formula, space group, case, method, remark, result
reaction Ni(CH2CHCH2)(Cp)* → Ni(CH2CHCH)(Cp)* + H* on Ni-terminated δ-Ni2Si(100) (axes b < a < c) precovered with 13.4 Si per nm², -, in-plane cell area 1.05 nm², RPBE//rev-vdW-DF2, the surface itself rearranges; it binds differently on the clean surface, "ETS(covered) − ETS(clean), both relative to the gas phase 1.38 eV"
transition state of the gas-phase ligand exchange MoHCp(CO)3 + SiH3N(CH3)2 → Mo(N(CH3)2)Cp(CO)3 + SiH4, -, singlet PES, ωB97X-D3(BJ), -, absolute frequency of the imaginary mode 266 cm⁻¹; bond length d_Mo–Si of the additional bond between the two reacting species 3.20 angstrom; Mayer bond index of the additional Mo–Si bond joining the two reactants 0.17; total Hirshfeld charge of the reactant 1 fragment 0.16 e
m-HfO2, -, "Al dopant on a Hf site adjacent to a W dopant on a Hf site (Al_Hf–W_Hf), charge 0, spin 1/2, about C1 symmetry, nucleus: W with 7 O at 1.93 to 2.20 Å, part of the defect and with the most spin", HSE06, "transition-metal guests' couplings missed their lab check; much of the isotropic part may be the PAW potential's error; the PAW potential made test molecules' isotropic parts too large; the orbital term is left out, and may be large; the isotropic part lacks core polarization; in a test radical the isotropic part was over 25% off the all-electron value", principal ¹⁸³W hyperfine coupling constant (smallest in magnitude) -104 MHz; tungsten-183 principal hyperfine parameter (middle by magnitude) -199 MHz; tungsten-183 hyperfine interaction tensor eigenvalue of greatest magnitude -229 MHz
Au(111) (clean surface), -, "ordered monolayer of the carboxylic acid C7HF5O2 (R-COOH → RCOO* + ½ H2, R = pentafluorophenyl), 2.75 molecules per square nanometre, with 1 in the computational cell", rev-vdW-DF2, this kind of calculation missed its lab check; such changes were mostly too negative; without the herringbone reconstruction, work function difference (coated minus uncoated) 0.55 eV
TaAs, I41md, "free-standing 4.1 nm thick (001) film, 28 atomic layers, unlike faces with the top one Ta-terminated", r2SCAN, "this method missed its lab check on elements' work functions; the relaxation wasn't fully converged; magnetic here, unlike the bulk, perhaps spuriously", mean work function φ (upper and lower surfaces) 4.65 eV
orthorhombic Si2N2O, #36, "Al dopant on a Si site adjacent to an Al dopant on a Si site (Al_Si–Al_Si), charge 0, spin 1, about C1 symmetry, nucleus: Al with 1 O at 1.70 Å and 3 N at 1.81 to 1.87 Å, part of the defect, 1.87 Å from the atom with the most spin", HSE06, the isotropic part lacks core polarization, isotropic hyperfine parameter a for ²⁷Al -11.5 MHz; b(²⁷Al) = (A∥ − A_iso)/2 -0.26 MHz
gaseous AlH3(OH2), -, name: aquatrihydridoaluminium, binary-encounter-Bethe (BEB) theory on G0W0 levels//ωB97X-D3(BJ), not checked against measurements, total electron-impact ionization cross section Q_ion(100 eV) 6.64 Å²; total electron-impact ionization cross section Q_ion(200 eV) 5.06 Å²; total electron-impact ionization cross section Q_ion(500 eV) 2.90 Å²; total electron-impact ionization cross section Q_ion(1000 eV) 1.74 Å²
first intermediate on the reaction path for Zr–O cleavage by HF2⁻(aq) in ZrO2 modeled as the Zr(OH)3-OZr(OH)3 cluster, -, "4 further explicit waters, etchant at 1 mol/L, a path on which the metal first binds the new group; at this point: with the bond whole and a new group other than water on the metal", B3LYP-D4/C-PCM, -, Zr-O bond distance (bond to the leaving group) 2.221 angstrom; internuclear separation R(Zr–F) of the new bond 2.037 angstrom; new bond–leaving group bond angle 84 °
MgO, Fm-3m, "Cr on Mg's site, neutral, 4 unpaired electrons, 1e20 defects/cm³", PBEsol (partly with r²SCAN force constants) + T-matrix and Boltzmann transport, the same calculation in r2SCAN missed its lab check; leaves out scattering by the defect's spin or reorientation; may not be converged in the phonon mesh; sensitive to a small gap between the defect's levels, "kL (T = 300 K, boundary scattering length 20 nm) 17.6 W m⁻¹ K⁻¹; kL (T = 300 K, boundary scattering length 100 nm) 27.3 W m⁻¹ K⁻¹; kL (T = 300 K, boundary scattering length 1000 nm) 35.9 W m⁻¹ K⁻¹"
single adatom of Pt at a step of type A (square microfacet) on Rh(111), -, -, transition-state theory on PBEsol, the same calculation in r2SCAN+rVV10 missed its lab check on barriers, hopping rate per path for step descent at 25 °C 180 s⁻¹; hopping rate per path for step descent at 100 °C 17000 s⁻¹; hopping rate per path for step descent at 250 °C 3.3e+06 s⁻¹; hopping rate per path for step descent at 400 °C 6e+07 s⁻¹
CaCuSn, Imm2, "r2SCAN structure, axes a < c < b", r²SCAN + spin-orbit coupling, -, "specific Sharvin conductance, (001) plane 0.213 ×10¹⁵ S/m²; specific Sharvin conductance, (100) plane 0.387 ×10¹⁵ S/m²; specific Sharvin conductance, (010) plane 0.211 ×10¹⁵ S/m²; specific Sharvin conductance, (110) plane 0.381 ×10¹⁵ S/m²; specific Sharvin conductance, (101) plane 0.349 ×10¹⁵ S/m²; specific Sharvin conductance, (011) plane 0.216 ×10¹⁵ S/m²"
HfSiO4, I41/amd, "Si on Hf's site next to interstitial H, charge 0, spin 1/2, about C1 symmetry, nucleus: O with 2 Si at 1.66 to 1.68 Å and 1 Hf at 2.31 Å, 1.68 Å from the atom with the most spin", HSE06, this charge is never the stable one, principal component of A(¹⁷O) with the smallest absolute value -43.0 MHz; intermediate-magnitude principal value of the ¹⁷O hyperfine tensor -43.6 MHz; ¹⁷O principal hyperfine coupling constant (largest in magnitude) -64.7 MHz; core-polarization contribution to the ¹⁷O isotropic hyperfine coupling constant 4.73 MHz
a-SiO2 (4.1 OH/nm²), -, "gain peak (mostly the antisymmetric deformation of CH3 bonded to Si) in the infrared difference spectrum (after less before, reacting groups only, field normal to the surface, 20 cm-1 line width) of the step O-H* + SiMe3(NC4H8) → O-SiMe2(NC4H8)* + CH4, in-plane cell area of 1.5 nm²", r²SCAN+rVV10, "not checked against measurements; one small patch, and a learned potential made the glass; the product may have lower forms", ΔIIR gained per cell (equal-height single line) 7.6 km/mol
"initially bare Ag(111), after adsorbing 6.9 Br per nm²", -, 0.86 nm² cell, RPBE//r²SCAN+rVV10, "a rebuilt layer, which a real surface needn't reach; r2SCAN+rVV10 missed its lab check on level shifts", WF 5.33 eV; work function shift with respect to the unmodified surface 1.07 eV
a-Ru54W36C10, -, melt-and-quench method, PBEsol, a learned potential made the glass, ρ 14.8 g/cm³
hexagonal Ti3SiC2, #194, Mn interstitial defect (Mn_i), optB86b-vdW on r²SCAN geometries, -, Mn magnetic moment 0 Bohr magnetons